Relaxed structures from a DFT study of Sn on Ga's site near the interface of amorphous Al2O3 on amorphous InGa3Zn2O8

They can include metastable forms and reference structures, such as a clean host or a free molecule. Learned potentials proposed many of the starting structures, and made any amorphous part.

A periodic cell (Al52Ga29In10O158SnZn20, charge +2, net moment 1 μB), relaxed in r2SCAN:
270
Lattice="11 0 0 0 11 0 0 0 25.3497" pbc="T T T"
O 7.858 9.38 0.201
Ga 8.328 3.918 0.296
O 0.28 9.919 0.294
In 2.508 3.9 0.451
Zn 7.554 0.325 0.663
Zn 3.596 0.67 0.694
O 5.566 7.227 0.677
Ga 5.521 5.252 0.947
Ga 9.577 9.099 0.929
Ga 3.434 7.359 1.02
O 8.958 5.481 1.125
O 5.792 3.195 1.207
O 3.671 5.481 1.159
In 10.993 6.202 1.248
O 1.516 7.743 1.204
O 8.983 2.821 1.634
O 2.984 2.276 1.682
Zn 10.927 2.875 1.727
O 0.364 0.992 1.796
O 3.275 10.108 1.755
Zn 1.421 9.713 1.934
O 6.264 0.337 2.144
O 8.978 10.557 2.118
O 0.808 4.474 2.306
O 9.853 7.794 2.319
Ga 6.021 2.071 2.605
O 5.989 5.523 2.781
Zn 8.289 6.389 2.752
O 3.928 7.82 2.797
O 7.245 7.994 3.076
Ga 10.264 0.37 3.177
Zn 8.686 3.618 3.328
Ga 5.615 7.29 3.361
In 7.268 10.012 3.442
Ga 2.791 1.967 3.458
Ga 3.825 9.867 3.481
O 0.354 9.823 3.633
O 4.621 2.505 3.846
Zn 4.756 4.541 3.855
O 0.927 6.717 3.87
O 7.244 2.407 3.957
Ga 10.676 8.065 3.961
Ga 1.268 4.812 4.067
O 2.801 0.315 4.182
O 9.98 1.866 4.285
O 8.702 5.226 4.285
Zn 2.769 7.135 4.298
O 5.405 9.772 4.403
O 1.747 2.955 4.558
O 3.118 5.218 4.681
O 8.654 10.659 4.902
O 2.944 8.883 5.072
Ga 8.294 1.488 5.236
O 5.186 7.225 5.191
Zn 1.561 10.266 5.198
Ga 5.486 2.418 5.531
O 5.865 4.237 5.584
O 9.995 7.979 5.639
O 0.532 4.711 5.814
Zn 10.671 2.943 5.852
Ga 4.62 8.837 5.981
O 6.631 1.113 6.125
In 7.775 4.972 6.179
Zn 4.756 5.815 6.363
O 8.725 2.877 6.481
In 2.449 3.831 6.5
Zn 10.714 6.316 6.562
O 4.048 2.408 6.722
In 9.102 9.544 6.679
O 0.51 10.231 6.784
O 4.543 10.37 7.05
O 7.086 9.117 7.207
O 0.959 2.477 7.399
O 9.17 5.698 7.445
Ga 6.325 10.775 7.4
O 6.278 5.947 7.602
O 1.18 7.067 7.589
Zn 1.476 0.6 7.739
O 3.616 5.087 7.767
O 8.839 0.307 7.935
O 4.194 7.972 7.864
Ga 0.702 8.743 7.975
Ga 4.423 1.817 8.415
In 8.025 2.224 8.466
Zn 2.786 6.711 8.625
O 6.121 1.119 8.716
In 6.205 7.754 8.715
O 9.928 8.95 8.694
Ga 3.848 9.704 8.744
O 3.119 0.643 8.855
Ga 5.417 4.726 8.854
O 2.005 9.403 9.034
O 7.131 3.981 9.111
Ga 0.37 2.765 9.161
Zn 8.867 5.155 9.227
O 9.659 3.241 9.529
O 0.292 0.901 9.582
O 4.477 3.211 9.611
O 5.538 9.617 9.643
Ga 9.676 10.888 9.581
O 1.625 3.935 9.837
O 7.784 7.047 9.92
O 5.21 6.054 10.137
O 10.3 6.235 10.346
Zn 1.882 0.002 10.357
O 8.282 0.909 10.483
Zn 6.322 0.194 10.561
Sn 9.394 7.952 10.588
O 2.431 6.874 10.712
Ga 3.105 3.275 10.806
O 10.281 9.732 11.019
In 0.901 5.334 11.249
Zn 7.036 5.746 11.3
O 3.095 9.84 11.303
O 2.436 1.702 11.491
In 9.144 2.514 11.625
Ga 4.229 6.405 11.695
Ga 2.255 8.385 11.94
O 5.346 1.054 12.02
O 8.171 4.404 12.036
O 3.438 4.629 12.042
O 10.987 3.391 12.122
O 6.007 6.959 12.384
Zn 3.684 0.228 12.517
O 8.651 8.353 12.517
Ga 1.032 1.547 12.756
O 10.295 0.811 12.85
Ga 10.118 9.684 12.898
O 3.48 7.504 13.028
O 0.682 8.407 12.996
O 0.651 5.639 13.29
Ga 6.215 1.897 13.366
Ga 6.808 8.286 13.378
O 1.953 0.039 13.47
O 8.076 2.108 13.576
O 6.029 3.719 13.598
Zn 4.144 4.157 13.749
O 6.625 10.056 13.741
Al 7.874 4.131 13.769
Al 0.173 4.046 13.889
O 1.364 2.734 14.057
Al 0.737 7.1 14.248
O 9.536 4.012 14.589
O 9.749 10.084 14.635
Ga 9.425 0.976 14.684
O 7.567 5.668 14.713
Al 3.787 7.529 14.833
O 4.24 5.725 14.993
O 5.839 7.647 15.035
O 5.513 1.39 15.058
O 3.434 9.343 15.078
Al 2.054 10.482 15.117
O 2.119 6.828 15.266
O 10.373 7.282 15.313
Al 6.476 10.868 15.271
O 3.328 3.447 15.491
Al 5.935 5.823 15.545
Al 8.82 6.505 15.728
Al 1.544 2.513 15.823
O 0.851 4.303 15.824
Al 2.564 5.15 15.828
O 8.022 0.451 15.915
O 10.564 1.92 15.928
O 2.359 0.947 16.048
Al 10.04 8.974 16.034
Al 4.837 2.719 16.143
O 8.334 8.216 16.092
O 0.797 9.614 16.057
Al 9.854 3.583 16.39
O 5.895 4.141 16.395
O 5.791 9.832 16.493
Al 6.649 8.236 16.673
Al 4.129 9.391 16.713
O 9.047 5.198 16.931
O 8.168 2.901 16.998
O 4.105 7.669 16.976
O 6.742 6.383 17.139
Al 7.361 4.449 17.352
Al 8.038 1.239 17.495
O 2.652 5.301 17.579
O 4.425 1.993 17.662
O 3.031 10.22 17.701
O 1.646 2.586 17.751
Al 1.282 9.645 17.78
Al 2.8 1.057 17.914
Al 2.939 6.972 18.101
O 10.278 9.129 18.088
O 10.431 3.499 18.192
O 6.619 0.637 18.334
Al 1.279 4.347 18.338
O 1.509 7.982 18.272
O 6.914 8.562 18.416
O 9.438 0.811 18.495
Al 0.013 1.809 18.509
O 1.001 0.226 18.571
O 0.225 5.765 18.571
Al 9.562 5.1 18.918
Al 7.338 6.865 18.892
Al 10.85 7.463 18.956
O 7.563 4.833 19.075
O 9.085 6.901 19.052
Al 5.241 1.611 19.231
Al 6.459 10.094 19.322
Al 9.53 10.235 19.35
O 3.489 0.99 19.668
O 3.565 6.757 19.731
O 4.864 9.333 19.743
O 1.959 4.242 20.062
O 6.102 6.522 20.147
O 0.552 1.911 20.227
O 6.103 2.907 20.18
O 8.012 9.988 20.238
Al 1.07 0.167 20.466
Al 6.26 4.705 20.538
O 5.776 0.46 20.6
O 9.874 4.763 20.644
Al 4.878 7.768 20.593
O 2.213 9.767 20.598
O 0.245 7.532 20.692
Al 3.894 10.537 20.672
Al 3.014 5.477 20.805
O 10.512 10.345 20.782
Al 1.379 3.029 21.243
O 4.465 4.615 21.367
Al 0.118 5.854 21.528
Al 1.792 8.185 21.543
Al 6.694 1.751 21.56
O 6.402 8.469 21.77
O 1.874 6.255 21.902
O 3.674 8.152 21.888
O 8.378 2.39 21.964
O 7.297 4.902 22.038
Al 7.739 9.672 21.957
Al 8.985 4.248 22.104
O 1.093 0.445 22.261
O 2.766 2.485 22.264
O 0.443 3.962 22.385
O 3.982 10.948 22.483
Al 10.72 10.238 22.619
Al 4.223 3.42 22.671
O 7.083 0.136 22.765
O 9.859 5.997 22.806
O 9.199 9.097 22.767
O 5.707 2.477 22.865
O 0.909 8.868 23.047
Al 2.56 0.855 23.051
O 5.074 6.347 23.419
Al 6.665 5.766 23.452
Al 4.261 7.85 23.496
Al 5.441 10.842 23.512
Al 8.793 1.781 23.591
Al 9.336 7.478 23.565
O 10.077 0.579 23.918
O 9.335 3.623 23.954
O 7.665 7.112 24.044
O 5.519 9.105 23.976
Al 0.115 3.984 24.083
O 4.102 3.5 24.439
O 2.161 0.563 24.705
O 2.966 8.051 24.653
Al 5.748 2.594 24.777
O 6.707 4.606 24.844
Al 1.133 8.425 24.799
O 5.174 0.85 24.919
O 7.577 1.951 24.88
O 0.977 5.201 24.985
O 10.354 7.72 24.993
O 0.593 2.63 25.12
Al 6.662 8.2 25.051
Al 0.472 0.775 25.277

A periodic cell (Al52Ga29In10O158SnZn20, charge +2, net moment 1 μB), relaxed in r2SCAN:
270
Lattice="11 0 0 0 11 0 0 0 25.3497" pbc="T T T"
Ga 8.355 3.932 0.278
O 7.798 9.383 0.264
O 0.208 9.957 0.291
In 2.484 3.997 0.405
Zn 3.529 0.857 0.545
Zn 7.269 0.255 0.679
Ga 5.526 5.279 0.974
O 5.793 7.226 0.986
Ga 9.524 9.142 0.97
O 3.664 5.564 1.148
Ga 3.229 7.393 1.056
O 5.741 3.148 1.238
O 8.873 5.516 1.221
In 10.885 6.229 1.249
O 1.389 7.796 1.236
O 3.288 10.18 1.464
O 2.925 2.38 1.653
O 8.984 2.87 1.654
Zn 10.925 2.918 1.689
O 0.317 1.015 1.756
Zn 1.448 9.913 1.87
O 8.836 10.603 2.185
O 5.969 0.221 2.312
O 0.747 4.529 2.34
O 9.796 7.854 2.416
Ga 5.963 2.069 2.654
O 3.855 7.998 2.745
O 5.923 5.475 2.846
Zn 8.269 6.411 2.872
Ga 4.227 10.211 3.001
Ga 10.19 0.442 3.126
Ga 5.545 7.3 3.15
Zn 8.651 3.651 3.342
Ga 2.759 2.054 3.421
O 7.212 7.947 3.42
O 0.359 9.921 3.552
In 7.256 9.973 3.596
O 2.948 0.301 3.901
O 7.246 2.357 3.918
O 4.577 2.515 3.896
Zn 4.712 4.537 3.921
O 1.006 6.782 3.889
Ga 10.798 8.153 3.952
Ga 1.238 4.866 4.08
O 9.933 1.874 4.3
Zn 2.845 7.217 4.321
O 8.652 5.212 4.391
O 5.272 9.799 4.439
O 1.67 2.906 4.584
O 3.053 5.17 4.691
Zn 1.638 10.546 4.969
O 8.637 10.661 4.98
O 4.808 7.295 5.083
Ga 8.259 1.508 5.271
Ga 5.378 2.395 5.619
O 2.518 8.777 5.621
O 5.785 4.207 5.658
Zn 10.647 2.935 5.848
O 0.485 4.745 5.82
O 10.435 8.144 5.79
Ga 4.424 8.93 5.971
O 6.578 1.114 6.124
In 7.684 4.925 6.276
Zn 4.682 5.88 6.326
O 8.7 2.905 6.495
In 2.401 3.812 6.507
O 0.56 10.49 6.539
Zn 10.627 6.274 6.614
In 9.145 9.603 6.738
O 3.938 2.334 6.782
Ga 1.234 8.751 7
O 4.499 10.387 7.108
O 7.088 9.139 7.207
O 0.896 2.539 7.447
Ga 6.291 10.778 7.424
O 9.04 5.836 7.496
O 6.154 6.062 7.572
O 3.539 5.105 7.712
Zn 1.38 0.626 7.815
O 8.792 0.376 7.942
O 0.949 7.109 7.908
O 4.039 8.05 7.959
Ga 4.356 1.787 8.498
In 7.992 2.222 8.495
O 6.074 1.12 8.747
In 6.15 7.829 8.718
O 9.793 9.117 8.678
O 7.014 3.998 8.842
Ga 5.321 4.805 8.848
Zn 2.903 6.643 8.805
O 1.691 9.399 8.786
O 3.048 0.581 8.94
Ga 3.746 9.726 8.885
Ga 0.286 2.829 9.192
Zn 8.631 5.235 9.268
O 0.184 0.956 9.593
O 4.387 3.262 9.595
O 9.567 3.326 9.577
Ga 9.616 10.796 9.617
Sn 0.147 8.029 9.655
O 5.51 9.63 9.679
O 1.542 4.028 9.874
O 4.714 6.231 9.965
O 7.569 6.839 9.97
O 10.104 6.412 10.343
Zn 1.656 10.974 10.414
O 8.295 0.834 10.54
Zn 6.374 0.153 10.583
O 1.765 7.118 10.636
Ga 3.039 3.369 10.829
O 10.634 9.607 11.029
O 3.003 9.765 11.108
In 0.555 5.288 11.29
O 2.424 1.73 11.451
In 9.193 2.483 11.68
Ga 4.664 6.285 11.808
Zn 8.25 6.41 11.8
O 5.353 1.042 11.99
O 3.584 4.67 12.047
Ga 2.311 8.337 12.03
O 0.026 3.418 12.141
O 8.384 4.489 12.111
Zn 3.682 0.214 12.343
O 6.309 6.924 12.319
O 10.329 0.952 12.829
Ga 1.083 1.524 12.773
O 8.677 8.032 12.836
Ga 10.119 9.241 12.821
O 3.663 7.451 12.912
O 0.816 8.341 13.159
O 0.591 5.627 13.336
Ga 6.221 1.875 13.351
O 2.036 10.985 13.394
O 8.07 2.089 13.549
Ga 6.903 8.288 13.502
O 6.07 3.705 13.574
O 6.641 10.069 13.718
Zn 4.168 4.084 13.763
Al 7.915 4.102 13.777
O 1.442 2.724 14.049
Al 0.211 4.013 13.953
Al 0.755 7.024 14.361
O 9.806 10.012 14.475
Ga 9.502 0.904 14.607
O 9.564 3.933 14.627
O 7.61 5.633 14.735
Al 3.857 7.483 14.795
O 4.312 5.687 14.969
O 5.861 7.617 15.015
O 3.452 9.275 15.043
O 5.576 1.38 15.067
Al 2.085 10.443 15.067
O 2.212 6.77 15.237
Al 6.529 10.856 15.263
O 10.403 7.246 15.424
O 3.39 3.417 15.499
Al 5.987 5.782 15.562
Al 1.576 2.48 15.822
O 0.925 4.288 15.807
Al 2.64 5.109 15.848
Al 8.816 6.495 15.798
O 8.108 0.381 15.893
O 10.616 1.875 15.913
O 2.391 0.911 16.003
Al 10.042 8.985 15.982
O 0.796 9.626 16.015
O 8.329 8.237 16.054
Al 4.889 2.686 16.154
Al 9.843 3.508 16.408
O 5.928 4.12 16.425
O 5.811 9.813 16.463
Al 6.661 8.227 16.699
Al 4.15 9.357 16.689
O 9.066 5.141 16.947
O 8.175 2.84 17.004
O 4.174 7.639 16.982
O 6.809 6.38 17.125
Al 7.397 4.397 17.382
Al 8.067 1.173 17.483
O 4.442 1.946 17.648
O 2.7 5.291 17.595
O 1.686 2.561 17.736
Al 1.282 9.618 17.741
O 3.035 10.184 17.654
Al 2.819 1.011 17.895
Al 2.999 6.97 18.132
O 10.303 9.112 18.056
O 10.456 3.458 18.187
O 1.531 7.949 18.209
O 6.635 0.607 18.338
Al 1.324 4.327 18.348
O 6.944 8.55 18.431
O 1.039 0.204 18.55
O 9.476 0.78 18.473
Al 0.045 1.778 18.495
O 0.246 5.721 18.589
Al 9.579 5.064 18.94
Al 7.357 6.848 18.912
Al 10.882 7.436 18.922
O 9.111 6.877 19.031
O 7.597 4.8 19.091
Al 5.244 1.575 19.217
Al 9.545 10.207 19.328
Al 6.481 10.066 19.363
O 3.515 0.951 19.656
O 4.851 9.355 19.702
O 3.566 6.8 19.777
O 6.033 2.947 20.149
O 1.996 4.237 20.074
O 6.073 6.475 20.091
O 0.584 1.893 20.21
O 8.048 10.037 20.232
Al 1.089 0.141 20.446
Al 6.24 4.736 20.538
O 5.818 0.489 20.641
O 2.231 9.748 20.61
O 9.851 4.731 20.677
O 0.282 7.521 20.653
Al 5.001 7.835 20.675
O 10.546 10.3 20.738
Al 3.901 10.506 20.678
Al 3.022 5.509 20.83
Al 1.37 3.033 21.242
Al 6.639 1.857 21.501
O 4.466 4.671 21.461
Al 0.108 5.862 21.52
Al 1.813 8.156 21.545
O 6.316 8.558 21.72
O 1.86 6.244 21.928
O 3.674 8.13 21.933
Al 7.678 9.565 21.908
O 8.314 2.362 22.014
O 7.256 4.906 22.062
O 1.075 0.416 22.237
O 2.766 2.464 22.242
Al 8.949 4.228 22.161
O 0.451 3.96 22.398
O 3.997 10.935 22.506
Al 10.699 10.194 22.564
Al 4.197 3.411 22.683
O 9.176 9.075 22.726
O 9.878 6.067 22.78
O 7.174 0.084 22.891
O 5.693 2.483 22.875
Al 2.54 0.836 23.006
O 0.876 8.846 23.045
Al 8.486 1.348 23.493
Al 6.644 5.766 23.492
Al 5.45 10.772 23.545
Al 9.309 7.496 23.558
Al 4.242 7.911 23.555
O 5.088 6.421 23.716
O 10.016 0.507 23.854
O 9.278 3.844 23.981
Al 0.046 4.025 24.074
O 7.656 7.106 24.074
O 5.404 9.136 24.236
O 4.075 3.482 24.453
O 2.078 0.619 24.653
O 2.879 8.03 24.675
Al 5.774 2.628 24.787
Al 1.05 8.446 24.803
O 5.234 0.853 24.943
O 7.575 1.911 24.921
O 6.666 4.564 24.881
O 0.923 5.234 25.009
O 10.275 7.75 25.031
O 0.508 2.658 25.099
Al 6.63 8.162 25.098
Al 0.371 0.812 25.193

A periodic cell (Al52Ga29In10O158SnZn20, charge +3), relaxed in r2SCAN:
270
Lattice="11 0 0 0 11 0 0 0 25.3497" pbc="T T T"
Ga 8.351 3.866 0.207
O 7.865 9.377 0.219
O 0.276 9.899 0.298
In 2.499 3.881 0.433
Zn 7.564 0.327 0.718
Zn 3.595 0.661 0.687
O 5.574 7.152 0.658
Ga 9.577 9.088 0.934
Ga 5.521 5.201 0.967
Ga 3.401 7.307 1.023
O 8.918 5.445 1.133
O 5.778 3.189 1.214
O 3.662 5.441 1.193
In 10.962 6.18 1.232
O 1.498 7.719 1.217
O 8.988 2.82 1.605
O 2.965 2.269 1.683
Zn 10.933 2.86 1.704
O 0.355 0.977 1.781
O 3.265 10.126 1.785
Zn 1.418 9.703 1.928
O 8.974 10.547 2.136
O 6.253 0.333 2.169
O 0.758 4.475 2.333
O 9.84 7.774 2.325
Ga 6.013 2.072 2.617
Zn 8.27 6.388 2.74
O 5.978 5.509 2.803
O 3.922 7.807 2.787
O 7.215 7.991 3.031
Ga 10.271 0.366 3.174
Zn 8.672 3.641 3.275
Ga 5.6 7.276 3.365
Ga 2.774 1.97 3.459
Ga 3.82 9.886 3.503
In 7.264 10 3.456
O 0.352 9.813 3.634
O 7.252 2.43 3.944
O 4.608 2.502 3.853
Zn 4.727 4.53 3.855
O 0.919 6.716 3.912
Ga 10.663 8.062 3.962
Ga 1.241 4.82 4.083
O 2.792 0.331 4.212
O 9.985 1.85 4.288
O 8.698 5.23 4.272
Zn 2.757 7.147 4.289
O 5.402 9.761 4.416
O 1.747 2.978 4.566
O 3.12 5.235 4.734
O 8.636 10.658 4.913
O 2.95 8.886 5.073
Ga 8.285 1.496 5.22
O 5.202 7.23 5.206
Zn 1.549 10.259 5.202
Ga 5.455 2.413 5.545
O 5.84 4.233 5.593
O 9.978 7.977 5.64
Zn 10.675 2.913 5.846
O 0.506 4.705 5.838
Ga 4.619 8.842 6.001
O 6.621 1.12 6.115
In 7.762 4.936 6.148
Zn 4.727 5.821 6.347
O 8.72 2.883 6.473
In 2.435 3.833 6.522
Zn 10.699 6.322 6.555
O 4.028 2.412 6.74
In 9.093 9.546 6.685
O 0.501 10.229 6.787
O 4.539 10.379 7.061
O 7.074 9.12 7.211
O 0.953 2.474 7.401
O 9.129 5.728 7.426
Ga 6.324 10.784 7.399
O 6.26 5.961 7.573
O 1.166 7.061 7.589
Zn 1.472 0.596 7.745
O 3.627 5.103 7.773
O 8.831 0.309 7.936
O 4.194 7.975 7.866
Ga 0.691 8.744 7.979
Ga 4.418 1.815 8.429
In 8.025 2.228 8.464
Zn 2.778 6.736 8.64
O 6.121 1.127 8.715
In 6.203 7.767 8.732
O 9.92 8.948 8.693
Ga 3.845 9.715 8.76
O 3.113 0.642 8.866
Ga 5.39 4.732 8.854
O 7.123 4.013 9.035
O 2 9.399 9.032
Ga 0.366 2.77 9.167
Zn 8.878 5.168 9.227
O 9.652 3.26 9.517
O 0.285 0.908 9.582
O 4.476 3.216 9.617
Ga 9.669 10.895 9.583
O 5.539 9.624 9.65
O 1.63 3.942 9.826
O 7.794 7.033 9.906
O 5.215 6.069 10.127
O 10.311 6.245 10.326
Zn 1.871 0.006 10.364
O 8.281 0.928 10.478
Zn 6.325 0.201 10.567
Sn 9.394 7.956 10.591
O 2.437 6.881 10.707
Ga 3.102 3.281 10.814
O 10.276 9.741 11.015
In 0.904 5.341 11.245
Zn 7.042 5.759 11.312
O 3.1 9.846 11.29
O 2.435 1.706 11.489
In 9.155 2.514 11.635
Ga 4.234 6.414 11.695
Ga 2.261 8.394 11.939
O 5.35 1.063 12.018
O 8.17 4.405 12.026
O 3.446 4.639 12.04
O 10.994 3.404 12.111
O 6.008 6.976 12.376
Zn 3.694 0.229 12.514
O 8.654 8.354 12.513
O 10.303 0.822 12.847
Ga 1.042 1.549 12.764
Ga 10.123 9.691 12.896
O 3.484 7.512 13.027
O 0.685 8.415 12.988
O 0.661 5.649 13.284
Ga 6.22 1.904 13.366
Ga 6.809 8.293 13.386
O 1.965 0.04 13.467
O 8.083 2.117 13.575
O 6.033 3.726 13.595
O 6.634 10.065 13.738
Al 7.879 4.136 13.768
Zn 4.149 4.169 13.751
Al 0.18 4.056 13.881
O 1.376 2.75 14.052
Al 0.748 7.108 14.243
O 9.546 4.023 14.582
O 9.757 10.093 14.631
Ga 9.433 0.986 14.689
O 7.574 5.672 14.71
Al 3.795 7.536 14.836
O 4.25 5.734 14.996
O 5.854 7.654 15.038
O 5.522 1.395 15.056
O 3.452 9.351 15.078
Al 2.067 10.484 15.116
O 2.127 6.836 15.263
O 10.382 7.289 15.305
Al 6.487 10.874 15.272
O 3.334 3.459 15.494
Al 5.945 5.83 15.55
Al 8.831 6.508 15.723
Al 1.552 2.522 15.819
O 0.859 4.312 15.834
Al 2.573 5.163 15.836
O 8.032 0.458 15.917
O 10.58 1.932 15.919
O 2.362 0.951 16.044
Al 10.048 8.978 16.026
Al 4.847 2.728 16.137
O 8.347 8.22 16.094
O 0.806 9.616 16.05
Al 9.873 3.596 16.388
O 5.908 4.147 16.398
O 5.811 9.838 16.5
Al 6.667 8.242 16.684
Al 4.149 9.397 16.714
O 9.072 5.211 16.93
O 8.187 2.909 16.99
O 4.12 7.675 16.973
O 6.764 6.386 17.142
Al 7.382 4.457 17.346
Al 8.046 1.249 17.496
O 4.426 1.988 17.645
O 2.657 5.321 17.59
O 3.036 10.222 17.691
O 1.659 2.588 17.753
Al 1.288 9.644 17.774
Al 2.806 1.058 17.907
Al 2.97 6.991 18.121
O 10.286 9.125 18.078
O 10.447 3.505 18.198
O 6.628 0.647 18.347
Al 1.301 4.345 18.342
O 1.514 7.979 18.271
O 6.937 8.562 18.433
O 9.46 0.824 18.481
Al 0.029 1.815 18.512
O 1.014 0.227 18.572
O 0.235 5.753 18.633
Al 7.343 6.861 18.902
Al 10.855 7.466 18.94
Al 9.559 5.072 18.954
O 7.604 4.816 19.073
O 9.101 6.894 19.083
Al 5.237 1.603 19.206
Al 6.483 10.092 19.346
Al 9.551 10.252 19.333
O 3.506 0.989 19.663
O 4.853 9.363 19.702
O 3.587 6.803 19.753
O 6.059 2.942 20.139
O 1.995 4.245 20.061
O 6.077 6.476 20.097
O 0.569 1.911 20.235
O 8.048 10.063 20.229
Al 1.089 0.165 20.467
Al 6.257 4.726 20.519
O 5.795 0.483 20.629
Al 4.984 7.821 20.644
O 2.238 9.771 20.606
O 9.858 4.709 20.682
O 0.266 7.515 20.687
Al 3.916 10.545 20.68
Al 3.045 5.5 20.787
O 10.551 10.303 20.756
Al 1.408 3.031 21.244
O 4.463 4.635 21.411
Al 6.651 1.835 21.49
Al 0.114 5.805 21.553
Al 1.829 8.201 21.55
O 6.333 8.586 21.66
O 1.875 6.29 21.856
O 3.683 8.159 21.908
Al 7.709 9.596 21.91
O 8.335 2.347 21.969
O 7.274 4.888 22.034
Al 8.939 4.185 22.141
O 1.095 0.42 22.266
O 2.778 2.45 22.259
O 0.527 4.012 22.389
O 4.008 10.931 22.498
Al 10.719 10.197 22.596
Al 4.212 3.404 22.674
O 9.195 9.068 22.721
O 9.867 6.044 22.78
O 7.195 0.112 22.86
O 5.702 2.465 22.854
O 0.914 8.846 23.046
Al 2.567 0.824 23.055
O 5.091 6.41 23.429
Al 8.536 1.374 23.471
Al 6.674 5.763 23.457
Al 4.283 7.935 23.524
Al 5.467 10.827 23.542
Al 9.328 7.486 23.557
O 10.034 0.485 23.882
O 9.329 3.749 23.927
O 7.657 7.119 24.048
Al 0.094 3.968 24.069
O 5.469 9.154 24.148
O 4.1 3.513 24.434
O 2.152 0.542 24.708
O 2.95 8.015 24.664
Al 5.749 2.61 24.774
O 6.681 4.57 24.822
Al 1.123 8.403 24.802
O 5.166 0.879 24.917
O 7.584 1.931 24.876
O 0.969 5.173 24.996
O 10.341 7.707 24.998
O 0.566 2.6 25.092
Al 6.66 8.202 25.077
Al 0.446 0.752 25.249
